Calculated properties

Calculations on LiScAuAl intermetallic in #216 with MS2 yield a harmonic mean of the directional hole effective masses of 0.388 m₀.

With r2SCAN+rVV10, we obtain for In$_4$AlAs$_2$Sb$_3$ in #8 (remark: doubtful: the gap is so narrow that the bands may be inverted) a harmonic mean of the directional hole effective masses of 0.060 m₀.

Calculations on RbCsTe in P4/nmm with PBEsol+D3(BJ)+SOC yield a harmonic mean of the directional hole effective masses of 1.437 m₀.

Calculations on Zn$_5$SSe$_2$Te$_2$ in #160 with TASK yield a harmonic mean of the directional hole effective masses of 0.319 m₀.

Calculations on Al$_3$As$_2$P in #156 with WC yield a harmonic mean of the directional hole effective masses of 0.275 m₀.

With r2SCAN meta-GGA, we obtain for Ba$_2$Y$_2$Ag$_2$S$_4$TeSe in #38 (remark: doubtful) a harmonic mean of the directional hole effective masses of 0.671 m₀.

Calculations on Cu2B2STeSe2 in C2 with r2SCAN meta-GGA yield a harmonic mean of the directional hole effective masses of 0.288 m₀, a Γ-point frequency of the computational cell's topmost phonon branch of 599.1 cm^-1 and an energy of mixing ΔE$_{mix}$ (reference states: Cu$_2$B$_2$SSe$_3$ and Cu$_2$B$_2$STe$_3$, both in space group C2) of 16.11 meV per atom.

With DFT (PBEsol), we obtain for CuAl$_3$P$_2$Se$_2$ in #115 a harmonic mean of the directional hole effective masses of 0.509 m₀, a Voigt–Reuss–Hill shear modulus of 35.75 GPa, a Hill-averaged Young's modulus of 93.37 GPa, an elastic stiffness constant C$_{11}$ of 139.1 GPa and an elastic stiffness constant C$_{12}$ of 39.59 GPa.

Calculations on platinum(II) sulfate in #82 with r2SCAN meta-GGA (remark: doubtful) yield a harmonic mean of the directional hole effective masses of 2.463 m₀.

Calculations on the calcium indium phosphide CaInP in #156 with HLE17 yield a harmonic mean of the directional hole effective masses of 0.342 m₀.

Calculations on scandium arsenate in #60 with HSE06 hybrid DFT yield a harmonic mean of the directional hole effective masses of 4.142 m₀.

With TASK, we obtain for SrGaPO in #156 a harmonic mean of the directional hole effective masses of 0.290 m₀.

Calculations on the potassium lead tin arsenide K$_2$PbSnAs$_2$ in #156 with TASK yield a harmonic mean of the directional hole effective masses of 0.567 m₀.

Calculations on MgZnSeTe in R3m with r2SCAN meta-GGA yield a harmonic mean of the directional hole effective masses of 0.294 m₀.

Calculations on HgMg$_5$S$_4$Te$_2$ in #146 with DFT (PBEsol) yield a harmonic mean of the directional hole effective masses of 0.827 m₀, a Voigt–Reuss–Hill shear modulus of 14.26 GPa, a Hill-averaged Young's modulus of 38.75 GPa, an elastic stiffness constant C$_{11}$ of 67.95 GPa and an elastic stiffness constant C$_{12}$ of 39.54 GPa.

Calculations on the calcium zinc oxide CaZn$_3$O$_4$ in #166 with DFT-LDA (remark: doubtful) yield a harmonic mean of the directional hole effective masses of 0.877 m₀.